Simulation summary

According to rev-vdW-DF2, solid Co(C7H10N2)2(C8H5F3NO)2 (C7H10N2 has SMILES CN(C)c1ccncc1, C8H5F3NO has SMILES [O-]C(=Cc1ccccn1)C(F)(F)F) (molecular solid, P$\bar{1}$, 1 f.u. per primitive cell) (remark: this method missed its lab check on differences between like compounds; melting and decomposition are ignored; this method overstates metal-organics' vapor pressures, on average over tenfold; a free molecule has an imaginary mode; a very soft mode may overstate the entropy and pressure; this functional's sublimation energies depend on the pseudopotentials) has a log10 of the vapor pressure in Pa at 25 °C of -17.1, a log10 of the vapor pressure in Pa at 275 °C of 0.6, a log10 of the vapor pressure in Pa at 325 °C of 2.3, a log10 of the vapor pressure in Pa at 375 °C of 3.8 and a solid–vapour equilibrium temperature at 1 Torr of 591 K.
According to PBE0-D4//rev-vdW-DF2, solid Mn(C6H5O)(CO)3 (C6H5O has SMILES [O-]C=C1C=CC=C1) (molecular solid, P21/c, 4 f.u. per primitive cell) (remark: the same calculation in rev-vdW-DF2 missed its lab check on differences between like compounds; melting and decomposition are ignored; this method overstates metal-organics' vapor pressures, on average over tenfold) has a log10 of the vapor pressure in Pa at 25 °C of 1.3, a log10 of the vapor pressure in Pa at 75 °C of 3.5, a log10 of the vapor pressure in Pa at 125 °C of 5.1 and a solid–vapour equilibrium temperature at 1 Torr of 315 K.
According to PBE0-D4//rev-vdW-DF2, solid Re(C5H4NO)(CO)4 (C5H4NO has SMILES [O-]C=C1C=CC=N1) (molecular crystal, space group P21/c, 4 formula units per primitive cell) (remark: the same calculation in rev-vdW-DF2 missed its lab check on differences between like compounds; melting and decomposition are ignored; this method overstates metal-organics' vapor pressures, on average over tenfold; a free molecule wasn't fully relaxed) has a log10 of the vapor pressure in Pa at 0 °C of -1.1, a log10 of the vapor pressure in Pa at 25 °C of 0.4, a log10 of the vapor pressure in Pa at 50 °C of 1.6, a log10 of the vapor pressure in Pa at 100 °C of 3.5 and a solid–vapour equilibrium temperature at 1 Torr of 335 K.
According to r2SCAN+rVV10//rev-vdW-DF2, solid Ga2(C5H4N)2(Me)4 (C5H4N has SMILES [c-]1ccccn1) (molecular crystal, SG C2/c, 4 f.u./primitive cell, disordered structure treated as ordered) (remark: the same calculation in rev-vdW-DF2 missed its lab check on differences between like compounds; melting and decomposition are ignored) has a log10 of the vapor pressure in Pa at 25 °C of -4.1, a log10 of the vapor pressure in Pa at 100 °C of 0.0, a log10 of the vapor pressure in Pa at 150 °C of 2.0, a log10 of the vapor pressure in Pa at 200 °C of 3.5 and a solid–vapour equilibrium temperature at 1 Torr of 428 K.
At the PBE0-D4//rev-vdW-DF2 level, solid Sn(S2CNEt2)4 (molecular solid, C2/c, 2 f.u. per primitive cell) (remark: the same calculation in rev-vdW-DF2 missed its lab check on differences between like compounds; melting and decomposition are ignored; this method overstates metal-organics' vapor pressures, on average over tenfold) shows a log10 of the vapor pressure in Pa at 25 °C of -16.4, a log10 of the vapor pressure in Pa at 325 °C of 2.9, a log10 of the vapor pressure in Pa at 375 °C of 4.3, a log10 of the vapor pressure in Pa at 425 °C of 5.6 and a solid–vapour equilibrium temperature at 1 Torr of 575 K.
According to PBE0-D4//rev-vdW-DF2, solid Pb(C6H12NS2)2 (C6H12NS2 has SMILES CCN(C(=S)[S-])C(C)C) (molecular crystal, space group C2/c, 2 formula units per primitive cell) (remark: the same calculation in rev-vdW-DF2 missed its lab check on differences between like compounds; melting and decomposition are ignored; this method overstates metal-organics' vapor pressures, on average over tenfold; a very soft mode may overstate the entropy and pressure) has a log10 of the vapor pressure in Pa at 25 °C of -9.3, a log10 of the vapor pressure in Pa at 225 °C of 1.8, a log10 of the vapor pressure in Pa at 275 °C of 3.3, a log10 of the vapor pressure in Pa at 325 °C of 4.5 and a solid–vapour equilibrium temperature at 1 Torr of 507 K.
According to rev-vdW-DF2, solid Cr(C9H10S)(CO)3 (C9H10S has SMILES CC1SCc2ccccc21) (molecular crystal, space group P21, 2 formula units per primitive cell) (remark: this method missed its lab check on differences between like compounds; melting and decomposition are ignored; this method overstates metal-organics' vapor pressures, on average over tenfold; this functional's sublimation energies depend on the pseudopotentials) has a log10 of the vapor pressure in Pa at 25 °C of -3.4, a log10 of the vapor pressure in Pa at 100 °C of 0.6, a log10 of the vapor pressure in Pa at 150 °C of 2.4, a log10 of the vapor pressure in Pa at 200 °C of 3.9 and a solid–vapour equilibrium temperature at 1 Torr of 414 K.
According to PBE0-D4//rev-vdW-DF2, solid Al2(C8H15N2)2(Et)4 (C8H15N2 has SMILES CCC(C)N=C1CCC[N-]1) (molecular solid, P21/c, 2 f.u. per primitive cell) (remark: the same calculation in rev-vdW-DF2 missed its lab check on differences between like compounds; melting and decomposition are ignored; this method overstates metal-organics' vapor pressures, on average over tenfold) has a log10 of the vapor pressure in Pa at 25 °C of -2.1, a log10 of the vapor pressure in Pa at 100 °C of 2.1, a log10 of the vapor pressure in Pa at 150 °C of 4.1, a log10 of the vapor pressure in Pa at 200 °C of 5.6 and a solid–vapour equilibrium temperature at 1 Torr of 373 K.